First-principles data

crystal  symmetry  case  method  remark  total magnetic moment per atom [μB per atom]
Sr2TiVO6  P4/mmm  +0.75% shear strain between [100] and [001]  r2SCAN  -  0.10
trigonal SrMn2As2  P-3m1  (0001)-plane biaxial strain: +1%  PBEsol  not the ground state  1.02
WVS2Se2  P-6m2  -  r2SCAN  -  0.15
monoclinic manganese phosphorus trisulfide (MnPS3)  C2/m  +1.5% uniaxial strain parallel to [010]  r2SCAN  -  0.00